cubic aluminium antimonide (AlSb) in F-43m, #216, B_Al, charge-neutral
functional: HSE06 (partly with r²SCAN force constants) + T-matrix
remark: not checked against measurements
resonance frequency for phonon scattering: 3.2 THz

C + Ag system (two neutral atoms in free space), most stable electronic state found, E = 0 for the dissociated atoms
functional: scalar-relativistic LDA
remark: not checked against measurements
V(r = 1 Å): 35.49 eV
V(r = 1.1 Å): 20.58 eV
V(r = 1.2 Å): 11.40 eV
V(r = 1.3 Å): 5.642 eV
V(r = 1.4 Å): 2.030 eV
V(r = 1.5 Å): -0.193 eV